Simulation summary

Calculations on LuLiS2 in R-3m with PET-OMat-S (machine-learned potential) yield a V/N of 19.5 Å^3/atom.

With MACE-MPA-0 (machine-learned potential), we obtain for LiY3La2S8 in P1 (remark: doubtful: the cell and its end members may not have kept one structure) an excess enthalpy over a mechanical mixture of I-4 La5LiS8 and I-4 Y5LiS8 of 13.86 meV atom⁻¹.